Computed values

## HfI4/fluorinated m-HfO2(-111) (18.3 F nm⁻²), intact molecule, surface coverage 0.76 nm^-2
r2SCAN+rVV10 results
remark: the surface is metastable, as it has a lower form; at best metastable, as a reacted form is lower in r2SCAN+rVV10; a bond of the surface opens
shortest bond from adsorbate I to surface Hf: 2.96 Å
shortest bond from adsorbate Hf to surface F: 2.18 Å
largest Hf-I bond length change, adsorbed minus free molecule: 0.400 Å